formula; space group; case; theory; result; expt.
AgCNTe; R3m; -; DFT-r2SCAN; "electron-phonon coupling λ with 0.1 holes per atom in r2SCAN 0.31; logarithmic mean energy of the phonons that couple with 0.1 holes per atom in r2SCAN 4.5 meV; superconducting temperature by anisotropic theory with 0.1 holes per atom in r2SCAN 0.0 K; superconducting temperature with 0.1 holes per atom in r2SCAN 0.0 K"; -
V2IrC; P6_3/mmc; (0001) surface; DFT-r2SCAN; surface energy 2.69 J/m2; -
Sc4CoPt; I422; -; DFT-r2SCAN; "largest atomic moment 1.03 μB; magnetisation 0.15 T; size of the spin polarisation at Fermi level 25 %; lead of parallel spins over the best other order 12 meV per magnetic atom"; -
Bi2Ti4O11; C2/m; -; DFT-HSE06; "calculated least direct gap 4.02 eV; calculated band gap with spin-orbit coupling 3.43 eV; density 6.33 g/cm³; energy above competing phases 2 meV/atom"; "Bi2Ti4O11 (C2/c): density 6.1 g/cm³ (single crystal, pycnometric); Bi2Ti4O11 (monoclinic, C2/c): optical gap 3.24 eV (powder, UV-Vis diffuse reflectance)"
Cu2MgSnSe4; I-42m; temperature: 300; DFT-r2SCAN; lattice thermal conductivity along c at 300 K by the Boltzmann equation in r2SCAN 4.42 W/(m K); -
2H-SnS2; P-3m1; -; vdW-DF3-opt2; "density 4.43 g/cm³; energy above competing phases -35 meV/atom"; density 4.5 g/cm³ (berndtite, synthetic)
CdTe; -; start: r²SCAN, carriers: holes; G0W0 from r2SCAN, with spin-orbit coupling where it matters, at 300 K; density-of-states mass of the holes by G0W0 0.83 mₑ; -
Ag2WO4; Pnnm; -; MPB, on r2SCAN with the gap of HSE06; shortest wavelength at which a waveguide's dispersion is anomalous 698 nm; -
Y4MgCo; F-43m; -; r2SCAN, from the Fermi surface; mean plasma frequency 0.84 eV; -
NdPdCl; P-3m1; temperature: 300; r2SCAN+rVV10; "lattice thermal conductivity in r2SCAN with dispersion forces at 300 K in the best direction 2.1 W/(m K); mean lattice thermal conductivity with one isotope of each element at 300 K by the Boltzmann equation in r2SCAN 1.56 W/(m K); share of the heat-carrying phonons' scattering that is by four-phonon collisions at 300 K by the Boltzmann equation in r2SCAN 9.0 %; free path beyond which half of the heat is carried at 300 K by the Boltzmann equation in r2SCAN 8.9 nm; lattice thermal conductivity along a at 300 K by the Boltzmann equation in r2SCAN 2.05 W/(m K); lattice thermal conductivity along b at 300 K by the Boltzmann equation in r2SCAN 2.05 W/(m K)"; -
Sc2Ti3Ge4; P2_1/c; -; DFT-r2SCAN; redness a* less yellowness b* -2.9; -
ZnGaAsS; R3m; -; G0W0 with spin-orbit coupling; calculated band gap 2.13 eV; -